First-principles data

Within r2SCAN on r2SCAN+rVV10 geometries, a Cl atom (in C3H7Cl2Si; bonded to Si; one of 2 alike) of the adsorbed product of the step O-H* + Si(nPr)Cl3 → O-Si(nPr)Cl2* + HCl on a-SiO2 functionalized with OH at 4.1 groups/nm² (coverage 0.69 per nm²) (remark: one small patch, and a learned potential made the glass; the surface is metastable, as it has a lower form; the product may have lower forms) is found to have a ground-state QTAIM charge of Cl of -0.75 e, a Bader atomic charge q(Cl) in the core-hole final state, hole charge counted of 0.04 e, a number of electrons gained by the adsorbate on core-hole formation from Bader analysis, which overestimates the charge transfer of 0.08 and a range of initial-state Cl 2p3/2 core-level shifts among like atoms (max − min) of 0.25 eV.
A Cl atom (in ClMoO2; bonded to Mo) of the adsorbed product of the step MoO2Cl2 → MoO2Cl* + Cl* on bare monoclinic HfO2(-111) (coverage 0.76 per nm²) was studied in r2SCAN on r2SCAN+rVV10 geometries (remark: the product may have lower forms), where its ground-state QTAIM charge of Cl equals -0.46 e, its Bader atomic charge q(Cl) in the core-hole final state, hole charge counted equals 0.14 e and its number of electrons gained by the adsorbate on core-hole formation from Bader analysis, which overestimates the charge transfer equals 0.33.
Within r2SCAN on r2SCAN+rVV10 geometries, a Cl atom (bonded to Sn; Cl-Sn 2.34 Å; one of 2 alike) of intact adsorbed SnCl4 on a-Al2O3 functionalized with OH at 7.2 groups/nm² (coverage 0.90 per nm²) (remark: one small patch, and a learned potential made the glass; the surface is metastable, as it has a lower form) is found to have a ground-state QTAIM charge of Cl of -0.57 e, a Bader atomic charge q(Cl) in the core-hole final state, hole charge counted of 0.12 e, a number of electrons gained by the adsorbate on core-hole formation from Bader analysis, which overestimates the charge transfer of 0.14 and a range of initial-state Cl 2p3/2 core-level shifts among like atoms (max − min) of 0.28 eV.
Cl migration by the interstitial mechanism in Ru in P63/mmc (at the highest saddle for diffusion in three dimensions, Cl next to 7 Ru) was studied in r2SCAN, where its net Bader charge of chlorine equals -0.58 e and its Cl Bader volume equals 10.9 Å³.
Within r2SCAN on r2SCAN+rVV10 geometries, a Cl atom (bonded to Nb; Cl-Nb 2.33 Å; one of 4 alike) of intact adsorbed NbCl5 on Si(100)-(2×1), with one H on each dimer atom (coverage 0.85 per nm²) is found to have a ground-state QTAIM charge of Cl of -0.51 e.